According to r²SCAN-D4//PBE0-D3(BJ), the gas-phase reaction SbFCl2 → SbCl2 + F has a bond-breaking enthalpy at 298 K of 453.2 kJ/mol.

According to HSE06 ΔSCF on r²SCAN+rVV10 geometries, an Al atom (bonded to 4 N; one of 2 alike) of gaseous tris(dimethylamido)aluminium dimer ([Al(NMe2)3]2) (free molecule) (remark: its lab check passed, but lacked some of these elements; its calibration, in a metal, may not carry over) has an Al 2p3/2 ionization potential (IP, relative to vacuum, aligned to one experimental line) of 78.32 eV.

According to DFT (r2SCAN), a suspended (100)-oriented film, 0.77 nm in thickness, of Ir (Fm-3m) (4 atomic layers thick, top surface covered by an ordered fluorine overlayer at 6.7 atoms nm⁻², T = 300 K, current ∥ [011]) (remark: not checked against measurements) has a ballistic-limit G/W (chemical potential shift Δμ = -0.2 eV) of 14.3 G₀/nm, a ballistic-limit G/W (chemical potential shift Δμ = -0.1 eV) of 14.6 G₀/nm, a ballistic-limit G/W (chemical potential shift Δμ = +0.1 eV) of 13.4 G₀/nm and a ballistic-limit G/W (chemical potential shift Δμ = +0.2 eV) of 11.8 G₀/nm.

At the ωB97M-V//ωB97X-D3(BJ) level, the gas-phase dissociative electron attachment e⁻ + IrCl2Br → IrClBr + Cl⁻ (remark: not checked against measurements) shows a thermochemical threshold at 0 K of -1.18 eV.

According to rev-vdW-DF2//r²SCAN+rVV10, pyrrole adsorbed on α-cristobalite SiO2(101) with 2.4 OSiMe3 and 2.4 OH per nm² (molecular adsorbate, areal density 0.61 nm⁻²) (remark: not checked against measurements; one of several forms of this termination) has an E_ads (negative for stable adsorption) of -0.58 eV.

According to ωB97X-D3(BJ), gaseous ZrCl3(NMe2) (name: trichloro(dimethylamido)zirconium) has a shortest distance from the central zirconium atom to a ligand chlorine atom of 2.338 Å, a center-to-ligand d_max(Zr–Cl) of 2.352 Å, a Zr–N interatomic distance of 1.967 Å, a smallest angle between two Zr–Cl bonds at the same Zr atom of 110 °, a maximum Cl–Zr–Cl valence angle of 113 ° and a bond angle ∠(Cl–Zr–N) of 107 °.

At the r²SCAN on HSE06 geometries level, a vacancy on the oxygen sublattice in alpha-Al2O3 (R-3c) (charge +1, spin 1/2, about C2 symmetry, nucleus: O with 4 Al at 1.84 to 2.01 Å, 1.95 Å from the atom with the most spin, mean of 2 alike) shows a quadrupolar coupling constant χ of oxygen-17 of 2.85 MHz and an atomic spin population (Voronoi partitioning) of 0.030 electrons.

At the r²SCAN+rVV10 level, a (0001)-cut slab of B4 (wurtzite, P63mc) AlN with 3 cationic layers and vacuum on both sides (2×2 cell, with 1 × (N³⁻ added on the positive face and N³⁻ taken off on the negative face) per 33 Å² cell) (remark: not checked against measurements; unsure, as the film's gap is nearly or fully closed in r2SCAN+rVV10; rough) shows a triplet–singlet energy difference (positive when the singlet is lower) of 0.5 eV.